Simulation summary

LDA gives In3O4I (P4/mmm) an enthalpy of formation of -1.47 eV per atom.
HSE06 gives Li2MgGeSe3S (P1) a volume of 23.5 Å³ per atom.